LaSn2 (P-3m1) / HSE06 / E_form -0.58 eV per atom
cubic Fr2PdH6 (Fm-3m, cubic), at 3 GPa / optB86b-vdW / atomic volume 17.6 Å³ per atom